Calculated properties

AlTiN₂ [I4₁/amd], Crᵢ diffusion, an ordered alloy by r2SCAN meta-GGA => Bader charge on Cr in the most stable configuration 0.10 e, local magnetic moment on Cr in the most stable configuration 0 Bohr magnetons, defect-induced volume change upon relaxation, lowest-energy state 20.6 Å3, shortest Cr-N distance in the lowest-energy state 1.83 Å, shortest Cr-Al distance in the lowest-energy state 2.09 Å, shortest Cr-Ti distance in the lowest-energy state 2.25 Å
Ta [P42/mnm], Cr migration by the interstitial mechanism by r2SCAN meta-GGA => Bader charge on Cr in the most stable configuration -0.80 e, local magnetic moment on Cr in the most stable configuration 0 Bohr magnetons, defect-induced volume change upon relaxation, lowest-energy state 13.8 Å3, shortest Cr-Ta distance in the lowest-energy state 2.16 Å
TiN [Fm3̄m], Crᵢ diffusion by r2SCAN meta-GGA => Bader charge on Cr in the most stable configuration 0.74 e, local magnetic moment on Cr in the most stable configuration 0 Bohr magnetons, defect-induced volume change upon relaxation, lowest-energy state 17.9 Å3, shortest Cr-N distance in the lowest-energy state 1.85 Å, shortest Cr-Ti distance in the lowest-energy state 1.93 Å
RhSi [Pnma], Cr migration by the interstitial mechanism, axes b < a < c by r2SCAN meta-GGA => Bader charge on Cr in the most stable configuration 0.60 e, local magnetic moment on Cr in the most stable configuration 2.15 Bohr magnetons, defect-induced volume change upon relaxation, lowest-energy state 17.4 Å3, shortest Cr-Si distance in the lowest-energy state 2.23 Å, shortest Cr-Rh distance in the lowest-energy state 2.46 Å
W₂C [P3̄1m], Crᵢ diffusion by r2SCAN meta-GGA => Bader charge on Cr in the most stable configuration 0.57 e, local magnetic moment on Cr in the most stable configuration 0 Bohr magnetons, defect-induced volume change upon relaxation, lowest-energy state 11.1 Å3, shortest Cr-C distance in the lowest-energy state 2.13 Å, shortest Cr-W distance in the lowest-energy state 2.27 Å
MoN [Pnma], Crᵢ diffusion, axes b < c < a by r2SCAN meta-GGA => QTAIM (Bader) net atomic charge of Cr at the saddle point 0.90 e, magnetic moment of Cr at the transition state 0 Bohr magnetons, defect relaxation volume in the saddle-point configuration 17.8 Å3, shortest Cr–N separation in the transition-state geometry 1.86 Å, shortest Cr–Mo separation in the transition-state geometry 1.94 Å
Mo₃Si [Pm3̄n], chromium diffusion by exchange with a vacancy, on Mo's site, paired with a vacancy of Mo by r2SCAN meta-GGA => Bader charge on Cr in the most stable configuration 0.47 e, local magnetic moment on Cr in the most stable configuration 1.06 Bohr magnetons, defect-induced volume change upon relaxation, lowest-energy state -9.5 Å3, shortest Cr-Mo distance in the lowest-energy state 2.38 Å, shortest Cr-Si distance in the lowest-energy state 2.66 Å